Computed values

[MACE-MPA-0 (machine-learned potential)] Ga2ScAlO6 in P4/mmm, tetragonal (remark: without LO-TO splitting): highest Γ-point phonon frequency = 755 cm^-1
[PET-OMAD-S (machine-learned potential)] half-Heusler ZrCoBi (remark: without LO-TO splitting): highest Γ-point phonon frequency = 220 cm^-1